First-principles data

Q: What does HISS give for As substituting for Co in Co2HfSi2 [I4/mmm] (1 in 10)?
A: The D(E) averaged from about 0.4 eV below to about 0.4 eV above E_F is 0.296 states/eV per atom.

Task: estimate the OFR2 result for FeCoNi3 [P3m1].
Answer: D(E) averaged from about 0.4 eV below to about 0.4 eV above E_F 1.087 states/eV per atom, spin polarization P close to the Fermi level -61.49 % and maximum spin magnetic moment on a single atom 2.491 Bohr magnetons

Q: What does DFT-r2SCAN give for a neutral Ta-on-Ti antisite (site 1 of 2) in Ti4TaNb3C8 [C2/m] (48-atom cell)?
A: The D(E) averaged from about 0.4 eV below to about 0.4 eV above E_F is 0.300 states/eV per atom.

Task: estimate the MS-B86bl result for a neutral Al vacancy (3-fold site) in PtAl3 [Cmcm] (32-atom cell).
Answer: D(E) averaged from about 0.4 eV below to about 0.4 eV above E_F 0.321 states/eV per atom